First-principles data

hexagonal Co-Pt-Ni compound Co3PtNi3 [P63/m], (0001) slab, 10.2 Å thick film by HSEsol (remark: doubtful: the run may have ended in a false, metastable or unconverged electronic or spin state) => work function 4.53 eV
hexagonal Sr3NiAl3Ge2 (strontium nickel aluminum germanide) [P-62m] by MACE-MPA-0 (machine-learned potential) => bulk modulus K 46 GPa